Computed values

CdSeO4 in No. 31, (100) slab, 6.6 Å thick layer by HSE06@PBE → electron affinity χ 5.0 eV
L12 AgCu3 in No. 221 by LDA (VWN) → N(E) within ~0.2 eV of EF 0.309 states/eV per atom
ordered RuPdSb0.25As0.75 in No. 215 by r²SCAN+SOC → enthalpy of formation -0.2 eV per atom
LaCoBN in No. 129, (100) slab, 5.5 Å thick layer by HSEsol+SOC → N(E) within ~0.2 eV of EF 0.218 states/eV per atom
Sc2Fe3Cu in P63/mmc, (10-10) surface, 12.5 Å film by MACE-MPA-0 (machine-learned potential) → E_surf 1.7 J m⁻²
ordered Ga0.5Al1.5NAs in No. 6, neutral missing N atom (V_{N}) (next to 4 Al), 32-site supercell, all Δμ = 0 relative to the elemental phases by DFT (LDA) (remark: doubtful: it includes the strain energy of another functional's geometry) → formation energy 4.0 eV
Au3Cu2, (001) film, about 13 Å thick ({111} on the underlying tetragonal axes), with Pd for the outermost Au by DFT-PBEsol → N(E) within ~0.2 eV of EF 0.323 states/eV per atom
In3Ga4P3As4 in R3m, neutral In vacancy (next to 4 P), 42-atom cell by hybrid DFT (HSE06) → calculated HOMO-LUMO gap 0.000 eV, max. atomic spin moment ms 0.336 μB
strontium silver germanide Sr2Ag2Ge in No. 15, (010) slab, 6.0 Å thick layer by DFT-PBEsol → E_surf 0.8 J m⁻²
Mg3BN3 in No. 123, (110) slab, 8.7 Å thick layer by DFT (r2SCAN) → valence band maximum below the vacuum level 3.9 eV
intermetallic BaGa5 in No. 191, (10-10) slab, 7.9 Å thick layer by DFT (r2SCAN) → work function 4.1 eV
intermetallic Ca2Pt3Cu in No. 166 by DFT (LDA) → mean atomic volume 17 Å³ per atom
intermetallic ZnIr2Sn2 in No. 164, neutral Ir on the Zn site (Ir_{Zn}), 30-site supercell, all Δμ = 0 relative to the elemental phases by hybrid DFT (HSE06) (remark: doubtful: it includes the strain energy of another functional's geometry) → formation energy 1.5 eV
Na3Ba3As2Bi in No. 189 by DFT (r2SCAN) → mean atomic volume 32 Å³ per atom
ordered Al0.75In0.25O in No. 38 by hybrid DFT (HSE06) → average electron effective mass 0.91 m₀
KIBr₆ in C2/m, substitutional rubidium on the potassium site, on 1 of 4 sublattice sites by PET-OMAD-S (machine-learned potential) → energy of substitution -0.1 eV
ordered Cd0.25Zn0.125Hg0.625S0.75Se0.25 in No. 1 by MACE-MPA-0 (machine-learned potential) → isotropic shear modulus μ (Hill approximation) 14.45 GPa, modulus of elasticity (Hill average) 39.24 GPa, maximum phonon frequency at Γ (simulation cell) 264.2 cm^-1, mixing energy relative to CdZn3S3Se and CdHg3S3Se in the Cm structure 8.410 meV/atom, ν (Hill average) 0.357, longitudinal wave speed cL in a polycrystal 3.199 km s⁻¹
NaSnBr3 in Cmc21, sheet, 1 layer by r²SCAN+rVV10 → cleavage energy Ecl 0.2 J m⁻²
magnesium cadmium nitride Mg2CdN2 in No. 139, (110) slab, 4.4 Å thick layer by DFT (r2SCAN) → ⟨dNN⟩ 2.098 Å, distance between the top and bottom atomic planes of the slab 2.657 Å, minimum atomic pair distance r_min 2.074 Å
full-Heusler MnNi2Sb, neutral missing Sb atom (V_{Sb}), cell size N_atoms = 32 by DFT-PBEsol (remark: doubtful) → net spin magnetisation per cell 32.51 μB
intermetallic Sc4Ru3Ga in No. 166 by r²SCAN+SOC → N(E) within ~0.2 eV of EF 0.479 states/eV per atom
intermetallic Hf2Ir in No. 139, (001) slab, 5.2 Å thick layer by hybrid DFT (HSE06) → N(E) within ~0.2 eV of EF 0.587 states/eV per atom
Ni2Cu3Al3 in P-62m by hybrid DFT (HSE06) → N(E) within ~0.2 eV of EF 0.224 states/eV per atom
BaCoGa6 in P4/mmm, Zn substituting for Ga (next to 5 Ga), 16.7% Zn by WC → N(E) within ~0.4 eV of EF 0.574 states/eV per atom
intermetallic Sc3AgIn2 in No. 123, (110) slab, 4.7 Å thick layer by r²SCAN+SOC → work function 3.7 eV
BaLaCuS3 in P21/m, (010) surface, 6.1 Å film by BEEF-vdW → valence band maximum below the vacuum level 4.2 eV
M-GdTaO4, Cr substitutional on Ta (Cr_{Ta}), sublattice concentration 1/4 by DFT-PBEsol → net spin magnetisation per cell 29 μB, max. atomic spin moment ms 6.886 μB
CuNO3 in No. 167 by hybrid DFT (HSE06) → calculated largest Eg near the Fermi energy 1.462 eV, calculated HOMO-LUMO gap 1.462 eV
titanium iridium nickel germanide TiIrNi2Ge2 in No. 99 by DFT (r2SCAN) → calculated VBM–CBM gap 0.0 eV
lanthanum tin selenide La2SnSe5, (100)-oriented slab, roughly 12 angstroms thick, using the ordered phase's crystallographic axes, outermost selenium atoms replaced by sulfur by DFT (r2SCAN) → N(E) within ~0.2 eV of EF 0.121 states/eV per atom
FeCo2Ni2 in R3m by DFT (LDA) → calculated VBM–CBM gap 0.0 eV
intermetallic CrFe2Ni5 in No. 139, neutral Fe on the Cr site (Fe_{Cr}), cell size N_atoms = 32 by DFT (r2SCAN) → N(E) within ~0.4 eV of EF 0.818 states/eV per atom, spin polarisation near the Fermi level -15.40 %, net spin magnetisation per cell 46.01 μB, max. atomic spin moment ms 2.936 μB